Simulation summary

When an O atom (bonded to 2 In and 2 Zn at 1.90 to 2.19 Å) in non-crystalline In–Ga–Zn oxide with [In]:[Ga]:[Zn] = 2:1:2 (defect-free quenched configuration #7) is calculated with DFT (r2SCAN) (remark: such values missed their lab check; a learned potential made the glass), the quadrupole coupling C_Q of ¹⁷O is 4.26 MHz and the field-gradient asymmetry η is 0.44. When the Al(CH3)–F bond-breaking step Al(CH3)F* → Al(CH3)* + F* on Al-terminated D023-ZrAl3(110) is calculated with harmonic transition-state theory on r2SCAN+rVV10//rev-vdW-DF2 (remark: the same calculation in rev-vdW-DF2 missed its lab check on barriers), the log10 of the forward rate constant in s⁻¹ (200 °C) is 7.9, the log10 of the forward rate constant in s⁻¹ (300 °C) is 8.8, the log10 of the forward rate constant in s⁻¹ (400 °C) is 9.5 and the log10 of the backward rate constant in s⁻¹ (300 °C, per site at unit coverages) is 9.6.